* gas-phase EI fragmentation pathway CH2FCHF2 + e⁻ → CHF2CH2 + F⁺ + 2e⁻, parent molecule: 1,1,2-trifluoroethane: CCSD(T)//ωB97X-D3(BJ) E_th (thermochemical, 0 K) 22.05 eV
* gas-phase dissociation Ni(O2CH)⁺ → Ni + O2CH⁺ (rearranged): ωB97M-V//ωB97X-D3(BJ) (remark: not checked against measurements) dissociation energy D_0 3.34 eV
* diamond-cubic Ge (space group Fd-3m), interstitial H next to interstitial H, at the measured lattice, charge 0, Cs symmetry, local vibrational mode: the 2nd highest of 4, mainly a rattling of the whole H2 molecule: r2SCAN (remark: the cell may be too small; less sure, as it changed much in a smaller cell) fraction of the mode's kinetic energy on one of the two H atoms of the defect 0.60, fractional contribution to the mode's kinetic energy from the defect's other hydrogen atom 0.39, vibration angle from a ⟨110⟩ direction for one of the two defect H atoms 15 degrees
* neutral Cr atom interacting with a neutral Sr atom in vacuum, lowest state found, referenced to the free atoms: scalar-relativistic ωB97M-V (remark: not checked against measurements) interaction energy at a separation of 1.2 Å 49.70 eV, interaction energy at a separation of 1.3 Å 32.56 eV, interaction energy at a separation of 1.4 Å 21.54 eV, interaction energy at a separation of 1.5 Å 14.46 eV, interaction energy at a separation of 1.6 Å 9.956 eV, interaction energy at a separation of 1.8 Å 5.242 eV